At the DFT (r2SCAN) level, ordered Hf₀.₅Ti₀.₅N (space group P4/mmm) (uniaxially strained by -1.6% along [110]) shows a lowest ω_opt(Γ) (< 0 if imaginary) of 202.0 cm-1.
At the DFT-LDA level, Ag4STe (space group R-3m) shows a ΔH_f of 0.07 eV/atom.